DFT results

a-Ga2O3, O atom (bonded to 3 Ga; 2.55 Å from the defect) at interstitial H (charge +1; as a hydroxyl; nearest metals Ga at 2.5 Å, Ga at 2.5 Å, Ga at 2.6 Å, Ga at 2.8 Å and Ga at 2.8 Å) | DFT (r2SCAN) (remark: not checked against measurements; a learned potential made the glass; without the cell's charged background, about 0.2 eV higher per unit of positive charge; with the core hole its sign may differ) | initial-state O 1s binding-energy shift (relative to its element's mean in the defect-free film) 0.36 eV | initial-state O 1s binding-energy shift (relative to the same atom without the defect) 0.15 eV
intermediate for Si-O bond breaking in SiO2 wet etching by aqueous F⁻ (cluster model Si(OSiH3)(OH)2-OSiH3), 2 further explicit waters, etchant at 1 mol/L, associative path; at this point: adduct | B3LYP-D4/C-PCM | Si-O distance (bond to the leaving group) 1.746 Å | Si-F distance (new bond) 1.768 Å | angle between the new bond and the bond to the leaving group 179 degrees
cubic GaAs (F-43m), N_As at the As core of the perfect 60° dislocation, Burgers vector 1/2⟨110⟩, line along ⟨110⟩, glide plane (111), core structure: glide set, with a 5/7 ring and a single period, one defect per 16.0 Å of line | HSE06 on r2SCAN geometries (remark: not checked against measurements) | most stable charge state (at the core, Fermi level at mid-gap) 0.00 e | most stable charge state (in the bulk, Fermi level at mid-gap) 0.00 e
SiH3SiH2 adsorbed on Ni/Si-terminated NiSi(111) precovered with 7.8 Ni per nm², 1.16 nm² cell | rev-vdW-DF2 (remark: this method missed its lab check on clean surfaces; an adsorbate has partly split; an adsorbed state may be short-lived) | formation energy (against SiH4(g) and H2(g)) -2.75 eV | change in adsorption energy from the clean surface (positive if weaker) -1.76 eV
reaction HfCpCl* → Hf(Cp)* + Cl* on Si-terminated HfSi(210) (axes b < c < a) | r2SCAN+rVV10//rev-vdW-DF2 (remark: the same calculation in rev-vdW-DF2 missed its lab check) | activation barrier from the adsorbed reactant 1.39 eV
single interstitial W atom in a-LaAlO3, charge 0, mean over cells' lowest sites | DD-PBE0 on r2SCAN geometries (remark: not checked against measurements; a learned potential made the glass) | solution energy (against a free W atom) -2.37 eV
2H-WSe2, nearest-neighbor Cl_Se–H_i pair, 2H polytype, at the measured lattice, charge -1, Cs symmetry, local vibrational mode: the 3rd highest of 3 | hybrid DFT (HSE06) | harmonic wavenumber 837 cm-1
SiGe (F-43m) with V on 3.12% of the Ge sites (7.3×10²⁰ cm⁻³), ordered alloy, periodic array of neutral dopants, at the undoped r2SCAN lattice, no spin-orbit coupling | LAK on r2SCAN geometries (remark: not checked against measurements) | Fermi level below the valence band edge (undoped host with as many holes in jellium) 0.289 eV
a bilayer of WSSe (Se-W-S from the bottom) on WSSe (S-W-Se from the bottom) sliding from AbA BcB to AbA CaC stacking, under a vertical pressure of 1 GPa, sites lettered from the bottom, anions in capitals | rev-vdW-DF2 (remark: not checked against measurements; sensitive to the choice of valence shells) | sliding barrier 20.45 meV per unit cell | sliding barrier per area 2.259 meV/Å² | peak interlayer shear stress 610 MPa
cluster of 2 rhodium atoms on hydroxylated monoclinic HfO2(-111) with 2.3 terminal OH per nm² and 2.3 bridging OH per nm² | r2SCAN+rVV10 (remark: this method missed its lab check; reactions weren't searched for, so a lower one may exist) | energy of a form that breaks surface bonds, relative to the lowest intact form -0.37 eV
P solute atom at a CSL interface of Mo(110) and Ti(0001), substituting for Mo 1.2 Å from the interface plane, one solute atom per 1.05 nm², matched at 15:14 surface cells, rotated by 0.4°, Ti strained by 1.4% and -0.6% | DFT (r2SCAN) (remark: not checked against measurements; an idealized interface, with no sites tried inside the Ti; the partner has distorted) | segregation energy from a substitutional site in bulk Mo (negative if bound) -1.03 eV
amorphous oxide with a metal composition of In:Ga:Zn = 3:1:1, Ga atom (bonded to 4 O; 3.57 Å from the defect) at an O vacancy holding one H (charge -1; as H on metal; the missing O was bonded to 2 In and 2 Zn; nearest metals Zn at 1.7 Å, Zn at 1.9 Å, In at 2.4 Å, Zn at 2.5 Å and Ga at 3.2 Å) | HSE06 on r2SCAN geometries (remark: such values missed their lab check; a learned potential made the glass; it may ionize in a larger cell; metals trap two of the electrons, and in HSE06 such forms are almost never as stable as charge +1; includes a lasting rearrangement of the glass) | quadrupole coupling C_Q of ⁷¹Ga -12.1 MHz
cubic ordered In0.25Al0.75P (P-43m), Ag_i, an ordered alloy | hybrid DFT (HSE06) | distance from the Ag atom to its nearest neighbour, P (charge +1) 2.52 Å | distance from the Ag atom to its nearest neighbour, P (charge -1) 2.43 Å
the gas-phase abstraction WOCl4 + GeH3 → WOCl3 + GeH3Cl | collision theory for hard spheres 5 Å across (remark: not checked against measurements; no saddle was found, and the real rate may be far lower) | log10 of an upper bound on the rate constant in cm³ molecule⁻¹ s⁻¹ (100 °C, high-pressure limit) -9.6 | log10 of an upper bound on the rate constant in cm³ molecule⁻¹ s⁻¹ (200 °C, high-pressure limit) -9.5 | log10 of an upper bound on the rate constant in cm³ molecule⁻¹ s⁻¹ (300 °C, high-pressure limit) -9.5 | log10 of an upper bound on the rate constant in cm³ molecule⁻¹ s⁻¹ (400 °C, high-pressure limit) -9.4
Ta at the coincidence interface of Cu(111) with O-terminated α-quartz SiO2(0001), most stable site, one solute atom per 0.66 nm², matched at 4:1 surface cells, rotated by 0°, SiO2 strained by 2.8% and 2.8% | DFT (r2SCAN) (remark: an idealized interface, with no sites tried inside the SiO2) | shortest Ta-O distance from the solute 1.83 Å | shortest Ta-Cu distance from the solute 2.45 Å | Bader charge of the Ta solute 2.38 e | Hirshfeld magnetic moment of the Ta solute 0.00 μB | Voronoi volume of the Ta solute 11.5 Å³
isolated Ru adatom on the (101) surface of α-cristobalite SiO2 carrying 4.9 Cl atoms per nm², unreacted with the surface | DFT (PBEsol) (remark: the same calculation in r2SCAN+rVV10 missed its lab check; may include a change of the surface itself; rests on an intact structure that is metastable against reacting with the surface) | binding energy against the free atom (positive if bound) 1.54 eV
clean wz-ZnO(10-10) surface, ordered monolayer of the phosphonic acid C6H7O3P (R-PO(OH)2 → RPO3H* + H*, R = phenyl, H* on a surface anion) | rev-vdW-DF2 (remark: this kind of calculation missed its lab check; at one density or more, protons moved, so the layer isn't quite the equation's product) | packing density with the lowest energy per molecule (out of 2.39, 2.98 and 3.98) 2.39 molecules/nm²
short-circuited metal-insulator-metal stack (metal: Ta(110), insulator: wurtzite Zn0.67Mg0.33O(0001)), 8 cation planes thick, ordered alloy with zigzag chains of the rarer cation, bcc Ta strained to fit the film, single domain, planes counted from the interface that the polarization points away from | r2SCAN+rVV10 (remark: not checked against measurements; an interface reacted) | density of states at the Fermi level in cation plane 1 0.054 per eV per cation | density of states at the Fermi level in cation plane 2 0.0079 per eV per cation | density of states at the Fermi level in cation plane 3 0.0058 per eV per cation | density of states at the Fermi level in cation plane 4 0.0056 per eV per cation | density of states at the Fermi level in cation plane 5 0.0047 per eV per cation | density of states at the Fermi level in cation plane 6 0.0048 per eV per cation
monoclinic ZrO2, space group P21/c, with Al on 12.5% and Mo on 6.25% of cation sites, stress-free, one quasi-random Zr26Al4Mo2O64 cell | r2SCAN+rVV10 (remark: the monoclinic phase is strongly distorted) | mean bond length of Mo 1.885 Å
triclinic ordered GeSe0.25S0.75 (P-1), Nb_Ge, an ordered alloy, on the 2i site with 3 S neighbours at a mean 2.44 Å, in the growth that favours it most, with chemical potentials relative to the elements of -2.6 eV for Nb and 0 eV for Ge | r2SCAN+rVV10 with HSE06 band edges (remark: not checked against measurements) | formation energy with Fermi level at valence band top (charge +2) 1.78 eV | formation energy with Fermi level at valence band top (charge +1) 1.88 eV | formation energy with Fermi level at valence band top (charge 0) 2.35 eV | formation energy with Fermi level at valence band top (charge -1) 3.55 eV | formation energy with Fermi level at valence band top (charge -2) 4.99 eV | formation energy with Fermi level in mid gap 2.35 eV
capacitor at V = 0 (film: wurtzite Al0.67Sc0.33N (0001), both electrodes: TiN (111) with Ti termination), 8 cation planes thick, ordered alloy with zigzag chains of the rarer cation, rock-salt TiN strained to fit the film, abrupt single-domain model, with 1 N removed and 1 O added for each outermost cation at its top interface, polarized away from the top interface, planes counted from the interface that the polarization points away from | r2SCAN+rVV10 (remark: not checked against measurements; the electrode is strained by up to 5.6%) | mean cation Bader charge in cation plane 1 1.74 e | mean cation Bader charge in cation plane 2 2.23 e | mean cation Bader charge in cation plane 3 2.23 e | mean cation Bader charge in cation plane 4 2.23 e | mean cation Bader charge in cation plane 5 2.23 e | mean cation Bader charge in cation plane 6 2.23 e
diamond cubic Si (Fd-3m), C on Si's site next to In on Si's site, charge 0, spin 1/2, about Cs symmetry, nucleus: Si with 3 Si at 2.33 to 2.35 Å and 1 In at 2.56 Å, 4.05 Å from the atom with the most spin | hybrid DFT (HSE06) (remark: the cell is far too small for this state; the isotropic part lacks core polarization) | principal ²⁹Si hyperfine value (smallest in size) 1.96 MHz | principal ²⁹Si hyperfine value (middle in size) 6.87 MHz | principal ²⁹Si hyperfine value (largest in size) 7.51 MHz
reaction Ti(N(CH3)2)2Cl2(g) + 4 SiH3N(CH3)2(g) → TiSi2(s) + 6 CH3NCH2(g) + 2 SiH3Cl(g) + 6 H2(g) | r2SCAN+rVV10//rev-vdW-DF2 (remark: this method missed its lab check, putting depositions too far uphill) | electronic reaction energy 9.60 eV | reaction free energy with each gas at 1 bar (200 °C) 2.87 eV | reaction free energy with each gas at 1 bar (300 °C) 1.72 eV | reaction free energy with each gas at 1 bar (400 °C) 0.55 eV
Nb2N (P-31m), dissolved Os, rich limits set by the pure elements or spontaneous vacancies, ignoring other compounds | RPBE on r2SCAN geometries (remark: the same calculation in r2SCAN missed its lab check) | equilibrium activation energy of diffusion by Nb vacancies, from its most stable site (Nb-rich) 5.09 eV | equilibrium activation energy of diffusion by Nb vacancies, from its most stable site (N-rich) 3.87 eV
amorphous In-Ga-Zn oxide (In:Ga:Zn = 1:2:1), O atom (bonded to 1 In, 2 Ga and 1 Zn; 2.91 Å from the defect) at interstitial H (charge +1; as a hydroxyl; nearest metals Ga at 2.3 Å, Ga at 2.4 Å, In at 2.8 Å, Ga at 2.9 Å and In at 3.0 Å) | HSE06 on r2SCAN geometries (remark: such values missed their lab check; a learned potential made the glass; includes a lasting rearrangement of the glass) | quadrupole coupling C_Q of ¹⁷O 2.12 MHz
a (100) superlattice of anatase TiO2 and HfO2, 3 and 1 cation planes in turn, stress-free, space group P21/m, the ideal anatase cell's axes, single domain at 0 K and fixed strain | DFT (PBEsol) (remark: the same calculation in r2SCAN+rVV10 missed its lab check) | lowest principal static permittivity 25.4 | middle principal static permittivity 73.7 | highest principal static permittivity 94.2
β-Si3N4(10-10) surface with 4.5 NH2 groups and 4.5 NH groups per nm², etch step (*N)2SiF2 + HF(g) → (*N)SiF3 + *NH (HF breaking the Si-N back bond; once the site has reacted with 1 HF), 1.32 nm² cell | r2SCAN+rVV10 | change in the cell's outward dipole (with the products adsorbed, from the surface before the step) -0.06 e Å
monoclinic (P21/c) ZrO2 with Ho on 18.8% of the cation sites and compensating vacancies on 4.69% of the O sites, stress-free, one quasi-random Zr26Ho6O61 cell | r2SCAN+rVV10 (remark: not checked against measurements; the polar phase is strongly distorted; a more distorted form of the stress-free polar phase is lower) | energy relative to the polar Pca21 phase -7.8 meV per formula unit
(0001) face of bare cobalt, ordered monolayer of the phosphonic acid C6H6F9O3P (R-PO(OH)2 → RPO3H* + ½ H2, R = 1H,1H,2H,2H-perfluorohexyl), 3.81 molecules per nm², 2 per cell | rev-vdW-DF2 | number of gauche bonds in the tails 0 per cell | mean number of bonds to the surface 3 per molecule | mean bond length from the molecule's O to the surface's Co 2.13 Å
bilayer of GaSe-type GaInS2 (S-Ga-In-S from the bottom) on SnS2 midway between AbC AccA and AbC BaaB stacking, sites lettered from the bottom, anions in capitals, strained to a common lattice | HSE06-D3(BJ) on r2SCAN+rVV10 geometries (remark: not checked against measurements; sensitive to the layer spacing, which this method didn't relax) | energy relative to AbC AccA stacking 23.19 meV per unit cell
2H-phase MoS2 (P63/mmc) with 12.5% substitution of V for Mo (dopant density 2.3×10²¹ cm⁻³), bulk layered crystal, periodic array of neutral dopants, at the undoped r2SCAN+rVV10 lattice, no spin-orbit coupling | TASK on r2SCAN+rVV10 geometries (remark: not checked against measurements) | energy of the conduction valley at K relative to the valley between Γ and K (undoped host) -0.072 eV | change on doping in the energy of the conduction valley at K relative to the valley between Γ and K -0.055 eV
Ni(CH2CHCH)Cp adsorbed on Al-terminated Ni2Al3(10-11) | RPBE//rev-vdW-DF2 (remark: the same calculation in rev-vdW-DF2 missed its lab check; some starts fell apart, so it may be short-lived) | formation energy (against Ni(s), CH4(g) and H2(g)) 8.82 eV